DFT results

With PBEsol ΔSCF on r2SCAN+rVV10 geometries, we obtain for a surface Zr atom (bonded to 6 O, and to N of the adsorbate; 1.5 Å below the adsorbate-free surface's top heavy atom; one of 2 alike) beside the adsorbed product of the step O-H* + Zr(NEtMe)4 → O-Zr(NEtMe)3* + HNEtMe on surface-hydroxylated m-ZrO2(-111) (4.5 OH_br/nm²) (surface concentration Γ = 0.75 nm⁻²) (remark: its lab check passed, but had no case like this; the product may have lower forms; less sure for a transition metal in a compound) a XPS chemical shift of Zr 3d5/2 from the substrate component of -0.04 eV.